Computed values

Task: estimate the BEEF-vdW on rescaled rev-vdW-DF2 geometries result for H diffusion into the stepped Mo(321) surface (the most weakly bound atom of an adsorbed layer of 10.8 H atoms/nm² (6 per cell), with the others left on the surface, from its most stable site up to 2.15 Å deep to that 2.15 to 4.3 Å deep) (remark: not checked against measurements; not the effective barrier, as the route passes a lower minimum that would trap the atom).
Answer: energy of the saddle point relative to the starting site, without zero-point energy 0.48 eV

Task: estimate the RPBE on rescaled rev-vdW-DF2 geometries result for penetration of atomic silicon into the aluminum-terminated (110) surface of Al₃Ti (1.4 Si atoms/nm², from its most stable site up to 2.15 Å deep to that 2.15 to 5 Å deep) (remark: not checked against measurements; metastable, as a structure with a displaced host atom lies over 1 eV lower; a lower minimum on the outer side makes the barrier from there higher; the saddle leads to a state with a displaced host atom; not the effective barrier, as the route passes a lower minimum that would trap the atom).
Answer: energy of the saddle point relative to the starting site, without zero-point energy 0.72 eV

Task: estimate the r2SCAN+rVV10 on rescaled rev-vdW-DF2 geometries result for inward diffusion of O at the TiN(100) surface (1.4 O atoms/nm², from its most stable site up to 2.15 Å deep to that 2.15 to 4.3 Å deep) (remark: not checked against measurements; a host atom moved far off its site; not the effective barrier, as the route passes a lower minimum that would trap the atom).
Answer: energy of the saddle point relative to the starting site, without zero-point energy 3.37 eV

Task: estimate the r2SCAN+rVV10 on rescaled rev-vdW-DF2 geometries result for near-surface outward diffusion of atomic H in the Si-terminated TaSi₂(101̄2) slab (1.0 H atoms/nm², from its most stable site 2.15 to 4.3 Å deep to that up to 2.15 Å deep) (remark: not checked against measurements; not the effective barrier, as the route passes a lower minimum that would trap the atom).
Answer: energy of the saddle point relative to the starting site, without zero-point energy 0.39 eV

Q: What does rev-vdW-DF2 give for upward diffusion of subsurface oxygen at the Al/Ni-terminated (110) facet of NiAl (the most weakly bound atom of an adsorbed layer of 5.7 O atoms/nm² (4 per cell), with the others left on the surface, from its most stable site up to 2.15 Å deep to that on the surface) (remark: not checked against measurements; the saddle leads to a state with another adatom moved; not the effective barrier, as the route passes a lower minimum that would trap the atom)?
A: The energy of the saddle point relative to the starting site, without zero-point energy is 0.49 eV.

Task: estimate the RPBE on rescaled rev-vdW-DF2 geometries result for upward diffusion of subsurface fluorine at the Co/Si-terminated (110) facet of CoSi₂ (the most weakly bound atom of an adsorbed layer of 4.9 F atoms/nm² (4 per cell), with the others left on the surface, from its most stable site up to 2.15 Å deep to that on the surface) (remark: not checked against measurements; metastable, as a structure with a displaced host atom lies over 1 eV lower; not the effective barrier, as the route passes a lower minimum that would trap the atom).
Answer: energy of the saddle point relative to the starting site, without zero-point energy 0.48 eV

Task: estimate the r2SCAN+rVV10 on rescaled rev-vdW-DF2 geometries result for inward transport of oxygen atoms at the (111)-oriented iridium surface (the most weakly bound atom of an adsorbed layer of 5.2 O atoms/nm² (3 per cell), with the others left on the surface, from its most stable site up to 2.15 Å deep to that 2.15 to 4.3 Å deep) (remark: not checked against measurements; not the effective barrier, as the route passes a lower minimum that would trap the atom).
Answer: energy of the saddle point relative to the starting site, without zero-point energy 3.07 eV

Task: estimate the BEEF-vdW on rescaled rev-vdW-DF2 geometries result for penetration of atomic phosphorus into the silicon-terminated (011) surface of IrSi (axes b < a < c, 1.3 P atoms/nm², from its most stable site up to 2.15 Å deep to that 2.15 to 4.3 Å deep) (remark: not checked against measurements; a host atom moved far off its site; metastable, as a structure with a displaced host atom lies over 1 eV lower; a whole plane shifted sideways, so it may depend on the slab's size; the saddle leads to a state with a displaced host atom; not the effective barrier, as the route passes a lower minimum that would trap the atom).
Answer: energy of the saddle point relative to the starting site, without zero-point energy 1.53 eV